DFT results

Q: What does r²SCAN give for KHf₃P₄ (R3̄m, rhombohedral)?
A: The volume is 20.8 Å³ per atom.

Task: estimate the r²SCAN+rVV10 with independent particles and HSE06's gap, where absorption reaches 1 per μm result for TiBr₂Cl₄ (P1, triclinic).
Answer: photon energy at which absorption reaches 1 per μm 2.29 eV

Q: What does an optimally tuned hybrid (PBE-based, with a spin-orbit correction) give for GaGeP (Pmn21)?
A: The calculated excess of the least direct gap over the band gap, by the optimally tuned hybrid is 0.10 eV.

Task: estimate the r²SCAN result for LiTiPdIn (F4̄3m, cubic).
Answer: volume 15.9 Å³ per atom

Task: estimate the r²SCAN+rVV10 result for CsUO₃Cl (P2₁/m, monoclinic).
Answer: formation energy -2.96 eV per atom

Task: estimate the r²SCAN result for SrAl₂SiO₆ (Cmcm, orthorhombic).
Answer: density 3.78 g/cm³, energy above competing phases 104 meV/atom and cohesive energy 6.26 eV/atom

Q: What does r²SCAN, of the electrons alone, at long wavelengths give for SrBe2N2 (I4/mcm)?
A: The refractive index is 2.158 and the birefringence is 0.028.

Q: What does rev-vdW-DF2 give for CaGa2Se2Br2 (P3m1)?
A: The formation energy is -1.19 eV per atom.